[HSE06+D3(BJ)] F2NpO2 in R-3m, ultrathin sheet, 1 layer: conduction band minimum below the vacuum level = 6.07 eV
[r2SCAN+rVV10] MnNiF6 in R-3, (11-20) surface, 4.9 Å film: conduction band minimum below the vacuum level = 7.98 eV
[DFT (r2SCAN)] CrF6InSc in C2, (100) surface, 11.6 Å film: conduction band minimum below the vacuum level = 2.96 eV
[hybrid DFT (HSE06)] N5Sc4Y in I4/m, (100) surface, 3.6 Å film: conduction band minimum below the vacuum level = 2.16 eV
[HISS+SOC] Pb6STe5 in P-3m1, (10-10) surface, 11.7 Å film: conduction band minimum below the vacuum level = 4.39 eV
[r2SCAN+D3(BJ)] ordered InSe0.5S0.5 in P6_3mc, ultrathin sheet, 4 layers: conduction band minimum below the vacuum level = 4.51 eV
[DFT-PBEsol] O2RbSc, thin film exposing the (110) face, about 10 Å thick (on the ordered crystal's own axes), with Cs for the outermost Rb: conduction band minimum below the vacuum level = 1.41 eV
[DFT (LDA)] PbSnSSe in P21/m, (010) surface, 8.4 Å film: conduction band minimum below the vacuum level = 3.89 eV